| crystal | symmetry | system | theory | d_min(Cr–P), q = +1 [Å] | off-centre displacement of the Cr atom at charge +1 [Å] | d_min(Cr–P), q = 0 [Å] | off-centre displacement of the Cr atom at charge 0 [Å] | d_min(Cr–P), q = -1 [Å] | off-centre displacement of the Cr atom at charge -1 [Å] |
|---|---|---|---|---|---|---|---|---|---|
| ordered Ga0.75Al0.25P | P-43m, No. 215 | Cr_Al defect, alloy with an ordered atomic arrangement | DFT-r2SCAN | 2.32 | 0.01 | 2.35 | 0.10 | 2.38 | 0.00 |